r2SCAN+rVV10 predicts that the band of the Si-O stretch of OH bonded to Si (mixed with the motion of the slab's own bonds; Si-O stretch of O bonded to Mo and Si; the lower in wavenumber of 2 such; 5 modes per cell) at the reacting site after the step O-H* + O-MoCl4* → (O)2MoCl3* + HCl (earlier: MoCl5 binds at O-H and loses Cl as HCl) on amorphous SiO2 with 4.1 OH per nm² (1.5 nm² cell) (remark: such values missed their lab check in r2SCAN+rVV10; one small patch, and a learned potential made the glass; the product may have lower forms) has an intensity-weighted average harmonic wavenumber of 973 cm^-1 and a harmonic frequency with H replaced by D of 926 cm^-1.